{"compound": "orthorhombic GaClF2", "space_group": "Imma, orthorhombic", "system": "without spin polarization", "method": "r2SCAN+rVV10", "average volume per atom [Å³ per atom]": 14.3}
{"compound": "tetragonal Zr4YN4", "space_group": "I4/m, tetragonal", "method": "r2SCAN+rVV10", "average volume per atom [Å³ per atom]": 13.9}